Simulation summary

TM run on BaSrFe4Se8 (P4/m) (remark: not the ground state; doubtful: it includes the strain energy of another functional's geometry) finished: BaFe2Se4–SrFe2Se4 mixing energy (I4/m endmembers as reference) = -21.91 meV/atom